compound & space group & case & theory & volume [Å^3/atom] \\
\hline
platinum germanide Pt$_{2}$Ge & I4/mmm & - & LAK & 17.2 \\
Fe3Co2Pd & P2/m & - & GGA-PBEsol & 11.8 \\
CaO2 & Pna21 & -3% biaxial strain in the (001) plane & vdW-DF-cx & 11.9 \\
Ag3PdNi & P2/m & at 8 GPa & MACE-MPA-0 (machine-learned potential) & 15.1 \\